r²SCAN+rVV10 gives Hf2Si2SbTe (P4/nmm) a magnetization M of 0.00 μ_B/atom.
r²SCAN gives monoclinic HgCdGa3As3Se2 (Cc) a magnetization M of 0.00 μ_B/atom.
r²SCAN gives rhombohedral Sr2GaAl (R3m) a magnetization M of 0.00 μ_B/atom.
r²SCAN gives Ti3AuGa2C2 (P63/mmc) a magnetization M of 0.00 μ_B/atom.